First-principles data

hybrid DFT (HSE06) predicts that ZrIrCuZn in I-4m2 has an average DOS within approximately ±0.2 eV of the Fermi level of 0.396 states/eV per atom and an average band velocity magnitude at E_F of 3.860 10⁵ m/s.
BEEF-vdW gives BaTeSe2 in P4mm (+2% biaxial strain in the (001) plane, other dimensions held) (remark: doubtful: the k-points may have missed a band edge, or a crossing of bands) an average DOS within approximately ±0.2 eV of the Fermi level of 0.085 states/eV per atom.
r²SCAN-L predicts that VAu4 in I4/mmm (-3% biaxial strain in the (001) plane) has an average DOS within approximately ±0.2 eV of the Fermi level of 0.627 states/eV per atom and an average in-plane stress (tensile positive) of -4.158 GPa.
DFT (r2SCAN) predicts that AgLa2Y in P4mm has an average DOS within approximately ±0.2 eV of the Fermi level of 1.327 states/eV per atom, an average band velocity magnitude at E_F of 2.862 10⁵ m/s, a direction-averaged ω_p of 3.858 eV, an ω_p (basal plane) of 4.021 eV, an intraband plasma frequency ω_p (E ∥ c) of 3.510 eV and a direction-averaged ρλ of 12.42 10⁻¹⁶ Ω m².
HSE12 predicts that Mo3Ru4Al in Cmmm has an average DOS within approximately ±0.2 eV of the Fermi level of 0.392 states/eV per atom.
r²SCAN+SOC predicts that V4CN3 in P2/m (on the lattice of Nb4CN3) has an average DOS within approximately ±0.2 eV of the Fermi level of 0.718 states/eV per atom.
LAK predicts that B27 TiSi (+0.5% biaxial strain in the (001) plane) has an average DOS within approximately ±0.2 eV of the Fermi level of 0.269 states/eV per atom.
SCAN gives WGe2 in I4/mmm (-1% uniaxial strain along [110]) an average DOS within approximately ±0.2 eV of the Fermi level of 0.189 states/eV per atom and an average band velocity magnitude at E_F of 4.798 10⁵ m/s.
N12 predicts that La2Ag3Si in Pmm2 has an average DOS within approximately ±0.2 eV of the Fermi level of 0.684 states/eV per atom.
r²SCAN+D3(BJ)+SOC gives Hf2PdPt3 in P4mm (on the lattice of Hf2PdAu3) an average DOS within approximately ±0.2 eV of the Fermi level of 0.565 states/eV per atom.
DFT (r2SCAN) gives Zr2VCN2 in Cm an average DOS within approximately ±0.2 eV of the Fermi level of 0.727 states/eV per atom, a direction-averaged ω_p of 2.510 eV and a direction-averaged ρλ of 16.04 10⁻¹⁶ Ω m².
vdW-DF-cx predicts that Ru2Ni3Ag in P4/mmm (on the lattice of Fe2Ni3Ag) has an average DOS within approximately ±0.2 eV of the Fermi level of 1.254 states/eV per atom.
DFT-PBEsol gives Hf5Ta in P-62m an average DOS within approximately ±0.2 eV of the Fermi level of 1.240 states/eV per atom.
DFT-PBEsol gives WRuCoCu in Pmmm an average DOS within approximately ±0.2 eV of the Fermi level of 0.495 states/eV per atom, an average band velocity magnitude at E_F of 3.247 10⁵ m/s, a polycrystalline shear modulus in the Voigt-Reuss-Hill approximation of 120.3 GPa, a Hill-averaged Young's modulus of 316.2 GPa, a Poisson's ratio (Voigt–Reuss–Hill average) of 0.314 and an aggregate compressional wave velocity V_P of 5.734 km s⁻¹.
mBEEF predicts that LaAgSi in I41md has an average DOS within approximately ±0.2 eV of the Fermi level of 0.590 states/eV per atom.
DFT (r2SCAN) predicts that CaZn2AlSi in Imm2 has an average DOS within approximately ±0.2 eV of the Fermi level of 0.191 states/eV per atom, a direction-averaged ω_p of 4.843 eV and a direction-averaged ρλ of 19.56 10⁻¹⁶ Ω m².
TM predicts that Zr8MgAl in P4/m has an average DOS within approximately ±0.2 eV of the Fermi level of 1.031 states/eV per atom.
DFT-PBEsol predicts that AgNi4Zn5 in P4/mmm has an average DOS within approximately ±0.2 eV of the Fermi level of 0.350 states/eV per atom, a polycrystalline shear modulus in the Voigt-Reuss-Hill approximation of 60.16 GPa, a Hill-averaged Young's modulus of 159.8 GPa, an elastic stiffness c11 of 235.4 GPa, an elastic stiffness c12 of 94.44 GPa and an elastic stiffness c13 of 139.1 GPa.
SCAN+rVV10 gives Pt2NiGa in P4/mmm (+4.5% shear strain between [001] and [100]) an average DOS within approximately ±0.2 eV of the Fermi level of 0.403 states/eV per atom, an average band velocity magnitude at E_F of 3.663 10⁵ m/s, an electron spin polarization in an energy window around E_F of -48.70 % and a largest local magnetic moment (spin contribution) of 0.764 μB.
TASK predicts that Sc2Te in P63mc has an average DOS within approximately ±0.2 eV of the Fermi level of 1.185 states/eV per atom.
PBEsol+SOC predicts that CoBi2O6 in P-31m has an average DOS within approximately ±0.2 eV of the Fermi level of 0.373 states/eV per atom, a largest local magnetic moment (spin contribution) of 2.610 μB and a highest atom-resolved orbital moment m_L in absolute value of 0.159 μB.
SCAN gives ScPdGa in Cmcm an average DOS within approximately ±0.2 eV of the Fermi level of 0.374 states/eV per atom.
optB88-vdW predicts that Mg4IrAgSn2 in P-6m2 has an average DOS within approximately ±0.2 eV of the Fermi level of 0.255 states/eV per atom.
WC predicts that TaNbMoAl in P4mm has an average DOS within approximately ±0.2 eV of the Fermi level of 0.656 states/eV per atom and an average band velocity magnitude at E_F of 3.389 10⁵ m/s.
HSE12s gives SrZn2AlSi in I4mm an average DOS within approximately ±0.2 eV of the Fermi level of 0.196 states/eV per atom.
LDA (VWN) gives W3VC4 in P-6m2 an average DOS within approximately ±0.2 eV of the Fermi level of 0.396 states/eV per atom.
DFT-PBEsol gives Pd2InGa in P4/mmm (remark: doubtful) an average DOS within approximately ±0.2 eV of the Fermi level of 0.417 states/eV per atom, an average band velocity magnitude at E_F of 6.678 10⁵ m/s and an intraband plasma frequency ω_p (E ∥ c) of 6.644 eV.
PBEsol+SOC predicts that Mo2RhIr in Pmmm (remark: doubtful) has an average DOS within approximately ±0.2 eV of the Fermi level of 0.513 states/eV per atom.
rev-vdW-DF2 gives Ta4W2Mo3 in P-3m1 an average DOS within approximately ±0.2 eV of the Fermi level of 0.589 states/eV per atom.
AM05 predicts that Y3InN in Pm-3m (+2.25% biaxial strain in the (001) plane) has an average DOS within approximately ±0.2 eV of the Fermi level of 0.403 states/eV per atom, a strain energy E_s of 13.56 meV atom⁻¹ and an average in-plane stress (tensile positive) of 4.191 GPa.
r²SCAN+rVV10 predicts that TaPd in P4/nmm (+1.5% biaxial strain in the (001) plane) has an average DOS within approximately ±0.2 eV of the Fermi level of 0.495 states/eV per atom, an average band velocity magnitude at E_F of 4.779 10⁵ m/s, a strain energy E_s of 6.919 meV atom⁻¹ and an average in-plane stress (tensile positive) of 4.627 GPa.
hybrid DFT (HSE06) gives Ba4AsP in P4/mmm an average DOS within approximately ±0.2 eV of the Fermi level of 0.479 states/eV per atom, a polycrystalline shear modulus in the Voigt-Reuss-Hill approximation of 13.64 GPa, a Hill-averaged Young's modulus of 35.45 GPa, an elastic stiffness c11 of 46.96 GPa, an elastic stiffness c12 of 29.13 GPa and an elastic stiffness c13 of 12.41 GPa.